Calculations on mcconnellite (CuCrO2) with harmonic phonons in HSE06 (as a correction to r²SCAN's, with PBEsol+U's Born charges) yield an upper limit of the phonon spectrum calculated with HSE06 of 757 cm⁻¹, a HSE06-calculated single-axis √⟨u²⟩ of O at T = 0 K of 0.0491 Å, an average O force constant calculated with the HSE06 hybrid functional of 269 N/m, a HSE06-calculated single-axis √⟨u²⟩ of O at T = 298 K of 0.068 Å and an average O phonon frequency (HSE06) of 516 cm⁻¹.